| compound | system | theory | remark | transition level below conduction band (+1/-1) [eV] |
|---|---|---|---|---|
| F on O's site in amorphous InGaZnO4 | at an O site originally bonded to Ga at 1.82 Å, In at 2.10 Å, In at 2.11 Å | r2SCAN meta-GGA | a learned potential made the glass; not checked against measurements; one site in one model; in a larger cell the conduction band may take its electrons; includes a lasting rearrangement of the glass | -1.04 |